Q: What does r2SCAN+D3(BJ) give for CSe2 [Pa-3]?
A: The elastic constant C44 is 4.11 GPa and the Poisson's ratio (Hill average) is 0.295.

Q: What does PET-MAD-S 1.6 (machine-learned potential) give for Hg4S2SeTe [P3m1]?
A: The elastic constant C44 is 11.60 GPa, the Poisson's ratio (Hill average) is 0.363, the longitudinal speed of sound in a polycrystal is 2.940 km/s, the transverse speed of sound in a polycrystal is 1.362 km/s and the elastic Debye temperature is 148.2 K.

Q: What does MACE-MPA-0 (machine-learned potential) give for the lanthanum gallium nitride LaGaN2 [P3121]?
A: The elastic constant C44 is 47.58 GPa, the Poisson's ratio (Hill average) is 0.315, the longitudinal speed of sound in a polycrystal is 5.268 km/s, the transverse speed of sound in a polycrystal is 2.736 km/s and the elastic Debye temperature is 365.9 K.

Q: What does MACE-MPA-0 (machine-learned potential) give for V3In intermetallic [P4/mmm]?
A: The elastic constant C44 is 53.25 GPa, the Poisson's ratio (Hill average) is 0.334, the longitudinal speed of sound in a polycrystal is 5.340 km/s, the transverse speed of sound in a polycrystal is 2.665 km/s and the elastic Debye temperature is 358.1 K.

Q: What does HSE06 give for W2CrMn [Fm-3m] (on the lattice of Nb2CrMn)?
A: The elastic constant C44 is 87.99 GPa, the largest spin moment on one atom is 3.325 μB, the Poisson's ratio (Hill average) is 0.320, the longitudinal speed of sound in a polycrystal is 4.721 km/s, the transverse speed of sound in a polycrystal is 2.430 km/s and the elastic Debye temperature is 334.1 K.

Q: What does vdW-DF-C09 give for Sc2RuPt intermetallic [Fm-3m]?
A: The elastic constant C44 is 72.61 GPa, the Poisson's ratio (Hill average) is 0.328, the longitudinal speed of sound in a polycrystal is 5.066 km/s, the transverse speed of sound in a polycrystal is 2.561 km/s and the elastic Debye temperature is 336.2 K.

Q: What does MACE-MPA-0 (machine-learned potential) give for the cadmium ruthenium nickel carbide CdRuNi2C [P4/mmm]?
A: The elastic constant C44 is 45.37 GPa, the Poisson's ratio (Hill average) is 0.331, the longitudinal speed of sound in a polycrystal is 5.065 km/s, the transverse speed of sound in a polycrystal is 2.545 km/s and the elastic Debye temperature is 368.4 K.

Q: What does PET-OMat-S (machine-learned potential) give for Ta5Cr4Mo intermetallic [P4/mmm] (same cell size and shape as Ta5W4Mo)?
A: The elastic constant C44 is 27.09 GPa, the Poisson's ratio (Hill average) is 0.375, the longitudinal speed of sound in a polycrystal is 4.111 km/s, the transverse speed of sound in a polycrystal is 1.839 km/s and the elastic Debye temperature is 240.1 K.